ZrHfSeS₅ (Pm, No. 6) by r2SCAN+rVV10 => density 4.99 g/cm³, cohesive energy 5.23 eV/atom
MgLiN (Pnma, No. 62) by r2SCAN+rVV10 => density 2.44 g/cm³, energy above competing phases -64 meV/atom, cohesive energy 3.55 eV/atom [experiment: MgLiN (antifluorite type): density 2.41 g/cm³]
Zn₂Be₂LiP₃ (R3̄m, No. 166) by r2SCAN => density 3.30 g/cm³, cohesive energy 3.19 eV/atom
ThLi₂N₂ (P3̄m1, No. 164) by r2SCAN => density 7.00 g/cm³, energy above competing phases -114 meV/atom, cohesive energy 4.95 eV/atom [experiment: ThLi2N2 (P-3): density 6.95 g/cm³ (X-ray density)]